DFT results

Within DFT-r2SCAN, the hafnium silicide Hf₂Si in I4/mcm (DFT-r2SCAN optimised crystal structure) is found to have a ballistic conductance per area (across the (001) plane) of 0.505 ×10¹⁵ S/m², a ballistic conductance per area (across the (100) plane) of 0.272 ×10¹⁵ S/m², a ballistic conductance per area (across the (110) plane) of 0.268 ×10¹⁵ S/m², a ballistic conductance per area (across the (101) plane) of 0.445 ×10¹⁵ S/m² and a ballistic conductance per area (across the (111) plane) of 0.406 ×10¹⁵ S/m².
the hafnium copper silicide HfCuSi in Pnma (at the r2SCAN equilibrium geometry, lattice constants ordered b < a < c) was studied in DFT-HSE06, where its ballistic conductance per area (across the (111) plane) equals 0.386 ×10¹⁵ S/m².
costibite (CoSbS) (r2SCAN-relaxed structure, a < b < c) was studied in r2SCAN + spin-orbit coupling (remark: its Fermi surface is small, so slight doping could change this greatly; it has a gap, or nearly one, in some functional, so may be no metal), where its ballistic conductance per area (across the (001) plane) equals 0.0133 ×10¹⁵ S/m², its ballistic conductance per area (across the (100) plane) equals 0.0161 ×10¹⁵ S/m², its ballistic conductance per area (across the (010) plane) equals 0.0118 ×10¹⁵ S/m², its ballistic conductance per area (across the (110) plane) equals 0.0151 ×10¹⁵ S/m², its ballistic conductance per area (across the (101) plane) equals 0.0155 ×10¹⁵ S/m² and its ballistic conductance per area (across the (011) plane) equals 0.0127 ×10¹⁵ S/m².
Within DFT-r2SCAN, InMo6S8 in R-3 (r2SCAN structure) is found to have a ballistic conductance per area (across the (0001) plane) of 0.234 ×10¹⁵ S/m², a ballistic conductance per area (across the (10-10) plane) of 0.161 ×10¹⁵ S/m², a ballistic conductance per area (across the (11-20) plane) of 0.159 ×10¹⁵ S/m² and a ballistic conductance per area (across the (10-11) plane) of 0.196 ×10¹⁵ S/m².
ScRuGe in P-62m (r2SCAN structure) was studied in r2SCAN + spin-orbit coupling, where its ballistic conductance per area (across the (0001) plane) equals 0.535 ×10¹⁵ S/m², its ballistic conductance per area (across the (10-10) plane) equals 0.0549 ×10¹⁵ S/m², its ballistic conductance per area (across the (11-20) plane) equals 0.0560 ×10¹⁵ S/m² and its ballistic conductance per area (across the (10-11) plane) equals 0.464 ×10¹⁵ S/m².
the Ti-Pd compound Ti₂Pd₃ in Cmcm (structure relaxed with r2SCAN, axes chosen so that a > b > c) was studied in r2SCAN + spin-orbit coupling, where its ballistic conductance per area (across the (001) plane) equals 0.475 ×10¹⁵ S/m², its ballistic conductance per area (across the (100) plane) equals 0.372 ×10¹⁵ S/m², its ballistic conductance per area (across the (010) plane) equals 0.456 ×10¹⁵ S/m², its ballistic conductance per area (across the (110) plane) equals 0.451 ×10¹⁵ S/m², its ballistic conductance per area (across the (101) plane) equals 0.473 ×10¹⁵ S/m² and its ballistic conductance per area (across the (011) plane) equals 0.476 ×10¹⁵ S/m².
the lutetium magnesium germanide Lu₂MgGe₂ in P4/mbm (DFT-r2SCAN optimised crystal structure) was studied in DFT-HSE06, where its ballistic conductance per area (across the (001) plane) equals 0.280 ×10¹⁵ S/m², its ballistic conductance per area (across the (100) plane) equals 0.187 ×10¹⁵ S/m², its ballistic conductance per area (across the (110) plane) equals 0.177 ×10¹⁵ S/m², its ballistic conductance per area (across the (101) plane) equals 0.268 ×10¹⁵ S/m² and its ballistic conductance per area (across the (111) plane) equals 0.257 ×10¹⁵ S/m².
Within DFT-PBEsol, the rhenium cobalt boride ReCoB in Pnma (at the r2SCAN equilibrium geometry, lattice constants ordered b < a < c) is found to have a ballistic conductance per area (across the (111) plane) of 0.662 ×10¹⁵ S/m².
Within DFT-PBEsol, the tantalum selenide Ta₂Se in P4/nmm (DFT-r2SCAN optimised crystal structure) (remark: without dispersion, so weakly bound layers or chains may lie too far apart) is found to have a ballistic conductance per area (across the (001) plane) of 0.233 ×10¹⁵ S/m², a ballistic conductance per area (across the (100) plane) of 0.382 ×10¹⁵ S/m², a ballistic conductance per area (across the (110) plane) of 0.353 ×10¹⁵ S/m², a ballistic conductance per area (across the (101) plane) of 0.374 ×10¹⁵ S/m² and a ballistic conductance per area (across the (111) plane) of 0.354 ×10¹⁵ S/m².
Within DFT-PBEsol, ZrNi2Si2 in I4/mmm (remark: not checked against measurements) is found to have a ballistic conductance per area (across the (001) plane) of 0.913 ×10¹⁵ S/m², a ballistic conductance per area (across the (100) plane) of 0.712 ×10¹⁵ S/m², a ballistic conductance per area (across the (110) plane) of 0.685 ×10¹⁵ S/m², a ballistic conductance per area (across the (101) plane) of 0.759 ×10¹⁵ S/m², a ballistic conductance per area (across the (111) plane) of 0.695 ×10¹⁵ S/m² and a ballistic conductance per area (mean over all planes) of 0.785 ×10¹⁵ S/m².
the cesium ruthenium arsenide CsRu₂As₂ in I4/mmm (DFT-r2SCAN optimised crystal structure) was studied in DFT-r2SCAN, where its ballistic conductance per area (across the (001) plane) equals 0.131 ×10¹⁵ S/m², its ballistic conductance per area (across the (100) plane) equals 0.403 ×10¹⁵ S/m², its ballistic conductance per area (across the (110) plane) equals 0.410 ×10¹⁵ S/m², its ballistic conductance per area (across the (101) plane) equals 0.396 ×10¹⁵ S/m² and its ballistic conductance per area (across the (111) plane) equals 0.408 ×10¹⁵ S/m².
NaSi6 in Cmcm (r2SCAN structure, axes a < b < c) was studied in LAK, where its ballistic conductance per area (across the (111) plane) equals 0.422 ×10¹⁵ S/m².
Pd5InSe in P4/mmm (r2SCAN structure) was studied in DFT-HSE06, where its ballistic conductance per area (across the (001) plane) equals 0.291 ×10¹⁵ S/m², its ballistic conductance per area (across the (100) plane) equals 0.308 ×10¹⁵ S/m², its ballistic conductance per area (across the (110) plane) equals 0.350 ×10¹⁵ S/m², its ballistic conductance per area (across the (101) plane) equals 0.332 ×10¹⁵ S/m² and its ballistic conductance per area (across the (111) plane) equals 0.360 ×10¹⁵ S/m².
Within DFT-HSE06, the Sc-Zn compound ScZn₂ in P6₃/mmc (DFT-r2SCAN optimised crystal structure) is found to have a ballistic conductance per area (across the (0001) plane) of 0.377 ×10¹⁵ S/m², a ballistic conductance per area (across the (10-10) plane) of 0.469 ×10¹⁵ S/m², a ballistic conductance per area (across the (11-20) plane) of 0.473 ×10¹⁵ S/m² and a ballistic conductance per area (across the (10-11) plane) of 0.460 ×10¹⁵ S/m².
the Y-Ag-Pb compound YAgPb in P6̄2m (DFT-r2SCAN optimised crystal structure) was studied in DFT-r2SCAN, where its ballistic conductance per area (across the (0001) plane) equals 0.0886 ×10¹⁵ S/m², its ballistic conductance per area (across the (10-10) plane) equals 0.0513 ×10¹⁵ S/m², its ballistic conductance per area (across the (11-20) plane) equals 0.0509 ×10¹⁵ S/m² and its ballistic conductance per area (across the (10-11) plane) equals 0.0820 ×10¹⁵ S/m².
Within DFT-r2SCAN, PdSn3 in Cmce (r2SCAN structure, axes b < c < a) is found to have a ballistic conductance per area (across the (001) plane) of 0.366 ×10¹⁵ S/m², a ballistic conductance per area (across the (100) plane) of 0.387 ×10¹⁵ S/m², a ballistic conductance per area (across the (010) plane) of 0.393 ×10¹⁵ S/m², a ballistic conductance per area (across the (110) plane) of 0.414 ×10¹⁵ S/m², a ballistic conductance per area (across the (101) plane) of 0.388 ×10¹⁵ S/m² and a ballistic conductance per area (across the (011) plane) of 0.382 ×10¹⁵ S/m².